Calculations on the $\mathrm{As_{Se}}$ defect (next to 1 Cu and 2 Ga) in CuGa$_{4}$InSe$_{8}$ (space group #111) (1 of 16 replaced) with r2SCAN+rVV10 (remark: doubtful) yield a net spin magnetisation per cell of 0.333 μ_B and a largest single-site spin moment (m$_{max}$) of 0.116 μ_B.
With HSE06, we obtain for the (110) surface of Al$_{5}$Ni$_{3}$PtRu (space group #99) (6.3-Å-thick slab) a density of electronic states g(E) within roughly 0.2 eV on either side of the Fermi level of 0.379 states/eV per atom.
Calculations on Cu4Zn2Sn2TeS5Se2 (space group P1) (far pair) with WC (remark: doubtful: it includes the strain energy of another functional's geometry) yield a pair interaction energy E$_{int}$ (negative values indicate attraction) of -0.122 eV.
Calculations on the (10$\bar{1}$0) surface of Al$_{3}$Ge$_{2}$NiY$_{3}$ (space group #189) (6.0-Å-thick slab) with r2SCAN+rVV10 yield a density of electronic states g(E) within roughly 0.2 eV on either side of the Fermi level of 0.350 states/eV per atom.
Calculations on the $\mathrm{Be_{Al}}$ defect in AlCTa$_{2}$ MAX phase (space group #194) (1 of 8 replaced) with r2SCAN+SOC yield a density of electronic states g(E) within roughly 0.4 eV on either side of the Fermi level of 0.289 states/eV per atom.
Calculations on a neutral Sc-on-Zn antisite (next to 3 Ca, 1 Mg, 4 Sc and 6 Zn) in CaMgSc2Zn4 (space group R-3m) (32-atom cell) with HSE12s yield a density of electronic states g(E) within roughly 0.4 eV on either side of the Fermi level of 0.486 states/eV per atom.
With PET-OMAD-S (machine-learned potential), we obtain for Al$_{2}$Au$_{8}$Mg (space group #12) an average volume per atom of 16.5 Å³ per atom.
Calculations on the (010) surface of Sr2InReO6 (space group P21/c) (11.5 Å film) with PBEsol (remark: doubtful: two programs disagree under PBEsol) yield a density of electronic states g(E) within roughly 0.2 eV on either side of the Fermi level of 0.333 states/eV per atom and a spin polarisation in the vicinity of the Fermi level of 95.37 %.